Computed values

Pd7Se2 (space group #14), (012) slab; r2SCAN; work function: 4.96 eV
ordered Mg0.75Zn0.25S (space group #215); DD-RSH-CAM with spin-orbit coupling; theoretical excess of the least direct gap over the band gap by DD-RSH-CAM: 0.00 eV
IrNiEr (space group #74), (001) slab, spin-restricted; r2SCAN; work function: 3.63 eV
HfTe5 (space group Cmcm); r2SCAN; net moment: 0.00 μB/atom
CaKCl3 (space group #63); r2SCAN; volume: 27.6 Å³/atom
stannite GaZn2CuSe4 (space group #121); r²SCAN+rVV10; surface energy of the lowest termination of (001): 0.676 J/m²
Ir16Hf15La8Li (space group #115); PBEsol; bulk modulus: 134 GPa
Pt17GeO36 (space group P-3m1); HSE06; theoretical band gap: 2.89 eV
Ir2Si (space group #62); PBEsol; net moment: 0.00 μB/atom
ZrMgO3 (space group #161), neutral Mg vacancy (VMg), Mg-rich conditions; r2SCAN; defect formation energy: 9.15 eV
V4SiSe4S4 (space group #119); r²SCAN+rVV10 (remark: the magnetic order is undecided); net moment: 0.60 μB/atom
PtW7Ta24 (space group #225), Pt in dilute solid solution; r2SCAN; heat of solution of the dopant: -1.88 eV; heat of solution of the dopant at saturation: 0.10 eV; change of volume by one atom of the dopant: -1.9 Å³